Simulation summary

regular As-As bond with added H near the interface of Al2O3 on As-terminated GaAs(001), 1.0 Å deep in GaAs, interface 1, top As-terminated GaAs(001)/Al2O3 interface
functional: r2SCAN meta-GGA
remark: one site in one model; includes a wider rearrangement of the stack; not checked against measurements
binding energy of H relative to an interstitial H 7.3 Å into the GaAs, EF at the VBM of GaAs (positive = bound): 0.33 eV